Simulation summary

Q: What does DFT (PBE) give for NbW2 (P-3m1)?
A: The volume per atom is 16.6 Å³ per atom.